Calculated properties

Q: What does r²SCAN+SOC give for In2AuAg (Fm-3m, cubic) (remark: doubtful)?
A: The avg. Fermi velocity vF is 11.91 10⁵ m/s.

Task: estimate the DFT-PBEsol result for PdCd (Pm-3m, cubic) (remark: doubtful).
Answer: avg. Fermi velocity vF 7.916 10⁵ m/s

Task: estimate the DFT-PBEsol result for Ag3Al (Pmm2, orthorhombic) (remark: doubtful).
Answer: avg. Fermi velocity vF 8.869 10⁵ m/s

Q: What does DFT (r2SCAN) give for BaYAu2 (P4/mmm, tetragonal)?
A: The avg. Fermi velocity vF is 4.711 10⁵ m/s, the direction-averaged ωp is 4.481 eV, the ħω_p,ab is 4.517 eV, the c-axis Drude plasma frequency is 4.409 eV, the bulk resistivity × MFP, directional mean is 13.12 10⁻¹⁶ Ω m² and the ρλ perpendicular to the c-axis is 12.87 10⁻¹⁶ Ω m².

Task: estimate the OFR2 result for TaGa (Cmmm, orthorhombic).
Answer: avg. Fermi velocity vF 5.691 10⁵ m/s

Q: What does optPBE-vdW give for MgScZr (P3m1, trigonal) (remark: doubtful)?
A: The avg. Fermi velocity vF is 2.030 10⁵ m/s.

Q: What does WC give for CuAl (Pmmm, orthorhombic) (lattice parameters set to PtAl values) (remark: doubtful)?
A: The avg. Fermi velocity vF is 8.739 10⁵ m/s.

Q: What does DFT-PBEsol give for FePdPt2 (P4/mmm, tetragonal) (-0.75% [110] uniaxial strain) (remark: doubtful)?
A: The avg. Fermi velocity vF is 2.803 10⁵ m/s and the degree of spin polarisation around EF is -45.78 %.

Task: estimate the LAK result for NiPt (Pm-3m, cubic) (remark: doubtful).
Answer: avg. Fermi velocity vF 3.227 10⁵ m/s

Q: What does DFT (r2SCAN) give for AuSn2 (Fm-3m, cubic) (remark: doubtful)?
A: The avg. Fermi velocity vF is 10.08 10⁵ m/s.

Task: estimate the PBEsol+SOC result for MgIn3 (Pm-3m) (remark: doubtful).
Answer: avg. Fermi velocity vF 12.61 10⁵ m/s

Q: What does DFT (r2SCAN) give for TiHf2Ga (P4/mmm, tetragonal) (lattice parameters set to TiNb2Ga values) (remark: doubtful)?
A: The avg. Fermi velocity vF is 2.378 10⁵ m/s.